Crystal; Symmetry; Theory; Remark; Result
(01-12) α-silver gallium oxide surface; -; band alignment in G0W0 (on r2SCAN's bands); -; "ionisation energy by G0W0 6.47 eV; electron affinity by G0W0 at the most stable face 4.32 eV"
ordered NiGa0.6Al0.4; #166; r2SCAN meta-GGA; -; calculated band gap 0.0 eV
Th2N3H; #156; HSE06 hybrid DFT; -; calculated least direct gap 2.53 eV
AuIn2 (C1) at indium richness 0.3; -; PBE surface energies in the Wulff construction; -; share of {100} facets 0.000 %
Ba2LuIn3O8; Pmc21; r2SCAN meta-GGA; -; magnetic moment 0.0 μB per atom
(11-20) NbAu2 surface; #191; r2SCAN meta-GGA; -; work function 5.1 eV
(001) Sr2Pt2In surface; #71; DFT (PBE); -; surface energy 0.6 J/m²
Ho2Ni2In; #65; r2SCAN meta-GGA; -; formation energy -0.6 eV per atom
Cs3Mg2F7; I4/mmm; r2SCAN+U, scaled to measurement; -; energy of Mn²⁺'s emission from r2SCAN+U 2.14 eV
H–Si–CH2–Si–CH3 dimers at +1% strain; -; VASP (PBE, half hole); -; "Si 2p shift of the left atom 0.43 eV; Si 2p shift of the right atom 0.67 eV"
S center in Al36Ga10B2N48 at −1% lattice strain; -; HSE (32% exact exchange); -; energy over the unstrained binaries 92 meV per cation
Sr3GaAlAs4; C2; r2SCAN+rVV10; -; calculated band gap 1.3 eV
Tb2AlC2H; R-3m; r2SCAN meta-GGA; -; formation energy -0.5 eV per atom
InAs/GaInAs2 heterostructure with a cation-first interface and +0.25% strain in GaInAs2; -; our DFT code (r2SCAN); positive if it keeps its carrier in the second material; "valence band offset -0.113 eV; conduction band offset -0.0709 eV"
LaPdSbO6; #149; r2SCAN+rVV10; -; volume 14 Å³ per atom
(001) Rh4Ir5Au surface; #99; learned potential, on a structure that it relaxed and DFT didn't; -; "adsorption energy of N by a learned potential, on a structure that it relaxed and DFT didn't -0.11 eV; adsorption energy of O by a learned potential, on a structure that it relaxed and DFT didn't 0.57 eV; adsorption energy of N less that of O by a learned potential, on a structure that it relaxed and DFT didn't -0.68 eV"
LiSrPd; P63/mmc; r2SCAN meta-GGA; -; magnetic moment 0.0 μB per atom
LaCu2P2; P4/nmm; r2SCAN meta-GGA; -; volume 17 Å³ per atom
H/CN-functionalized 3C-SiC(111) (C face, H:CN = 2:1, ε = +0.8%); -; our DFT code (r2SCAN); -; electron affinity 6.58 eV
LaSb2O4Cl; #123; r2SCAN meta-GGA; -; magnetic moment 0.0 μB per atom
GaIn3As3P at a strain of −2%; -; VASP (mBJ); -; "log10 of the direct electron Auger coefficient Cn -29.62 cm⁶/s; log10 of the direct hole Auger coefficient Cp -28.65 cm⁶/s; height of the lowest X or L valley 0.389 eV"
Rh4Hg2B3; #38; r2SCAN+rVV10; -; calculated band gap 0.0 eV
CaAuCl; #166; r2SCAN meta-GGA; -; calculated least direct gap 1.83 eV
Cu Σ5(100) twist grain boundary co-doped with B and Y; -; our DFT code (PBE); -; "boundary energy -0.517 J/m²; segregation energy -1.38 eV per solute; boundary expansion 1.19 Å"